Simulation summary

Formula  System  Method  Average bond distance r(Pd–Cl) [Å]  Number of H-bonds donated to outer-shell waters  n_HB accepted from outer-shell waters
aqueous [PdCl4]²⁻  square planar, singlet  B3LYP-D4/C-PCM with 12 explicit outer waters  2.354  0.00  5